Rh7Au in Fm-3m by PET-OMat-S (machine-learned potential) -> lowest optical phonon at the zone centre (negative if imaginary) 95.53 cm⁻¹